Computed values

gas-phase reaction AlI3 → AlI2 + I / CCSD(T)//PBE0-D3(BJ) (remark: not checked against measurements) / reaction enthalpy ΔrH at T = 298 K: 323.6 kJ/mol